DFT results

* monoclinic sodium lanthanum yttrium selenide (Na₂LaYSe₄) (P2/m): GGA-PBEsol (remark: doubtful) average electron effective mass 0.52 m0
* post-perovskite Fe₂O₃ (Cmcm), -2.4% biaxial strain in the (001) plane: PBEsol+DMFT largest screened d-shell local moment in the paramagnetic phase 4.719 μB, max. instantaneous d moment 4.745 μB